Calculations on the (110) surface of SrCaAuAg in F-43m (5.2 Å film) with DFT-HSE06 yield a calculated E$_{gap}$ of 0.00 eV. With DFT-r2SCAN, we obtain for Ca2Pt4CuSi3 in P-4m2 an electronic DOS in a window of about ±0.4 eV centered on the Fermi energy of 0.490 states/eV per atom. With PET-MAD-S 1.6 (machine-learned potential), we obtain for tetragonal BiAgF$_{4}$ in I4$_{1}$md, #109 a mean atomic volume of 18.3 A^3/atom. Calculations on Pd$_{Ag}$ (next to 4 Ag, 5 Co and 3 Cu) in monoclinic Cu$_{3}$Ag$_{2}$Co$_{2}$ in Cm, #8 (1 of 10 replaced) with DFT-HSE06 yield an electronic DOS in a window of about ±0.4 eV centered on the Fermi energy of 0.253 states/eV per atom. With DFT-PBEsol, we obtain for Cs$_{K}$ in pyrochlore NbKO$_{3}$ (1 of 8 replaced) a substitutional energy of 0.33 eV. With DFT-PBEsol, we obtain for orthorhombic TlHg$_{2}$CsSe$_{4}$ in I222, #23 (remark: doubtful: two programs disagree under PBEsol) a spectral reflectance at 589 nm of 36.24 %, a RI at 589 nm of 3.633 and an imaginary refractive index (589 nm) of 1.151. Calculations on Li substituting for Zn (4-fold site) in Ba2Au4AgZn3 in C222 (1 in 9) with DFT-PBEsol yield a unit-cell parameter a of 6.523 Å, a cell parameter along the b axis of 6.618 Å, a cell parameter along the c axis of 10.39 Å, a mean distance between the dopant and its 4 nearest neighbours of 2.835 Å and a change in average atomic volume of 0.271 %. With AM05, we obtain for Sb$_{Te}$ (next to 3 Re) in rhombohedral Re$_{3}$TaS$_{4}$Te$_{4}$ in R3m, #160 (1 of 16 replaced) an electronic DOS in a window of about ±0.4 eV centered on the Fermi energy of 0.431 states/eV per atom. Calculations on Ti$_{Mn}$ in purpurite (MnPO$_{4}$) (25% Ti doping) with WC (remark: not the ground state) yield a total magnetization of the cell of 13 μB and a max. atomic spin moment m$_{s}$ of 4.292 μB. With OFR2, we obtain for Sc3Fe2RuSi3 in Amm2 a spectral reflectance at 589 nm of 49.76 %, a RI at 589 nm of 4.087, an imaginary refractive index (589 nm) of 2.581, a RI at 193 nm of 1.770 and an imaginary refractive index (193 nm) of 2.091. With r²SCAN+D3(BJ), we obtain for orthorhombic ZnZr$_{2}$Si in Amm2, #38 a mean atomic volume of 18.1 A^3/atom. With SG4, we obtain for Mn$_{Mo}$ in tetragonal ordered W$_{0.5}$Mo$_{0.5}$Si in P4mm, #99 (1 of 8 replaced) an electronic DOS in a window of about ±0.4 eV centered on the Fermi energy of 0.352 states/eV per atom. With DFT (LDA), we obtain for Ge$_{Al}$ in monoclinic HAlSO$_{5}$ in C2/c, #15 (1 of 4 replaced) a total magnetization of the cell of 0.952 μB and a max. atomic spin moment m$_{s}$ of 0.346 μB. With DFT-PBEsol, we obtain for neutral Ga$_{In}$ (site 1 of 2) in rhombohedral AlGa$_{3}$In$_{2}$N$_{6}$ in R3, #146 (supercell size: 24 atoms) a calculated maximum gap around the Fermi energy of 1.276 eV and a calculated energy separation between the highest filled and lowest empty states of 1.276 eV. Calculations on cubic InSc$_{2}$Mg in Fm$\bar{3}$m, #225 with HISS yield an electronic DOS in a window of about ±0.4 eV centered on the Fermi energy of 0.574 states/eV per atom. Calculations on neutral H$_{i}$ in tetragonal CuPt$_{7}$Ca$_{2}$P$_{3}$ in I$\bar{4}$m2, #119 (26-atom supercell, elemental reference states) with r²SCAN+SOC (remark: doubtful: it includes the strain energy of another functional's geometry) yield an energy of formation of 0.54 eV.